Calculated properties

At the HSE06 on r2SCAN geometries level, a Ga atom (bonded to 4 O at 1.82 to 1.88 Å) in amorphous InGaZnO₄ cooled from the melt at 3 K/ps (defect-free, quenched sample 7) (remark: such values missed their lab check; a learned potential made the glass) shows a quadrupole coupling C_Q of ⁷¹Ga of 24.6 MHz.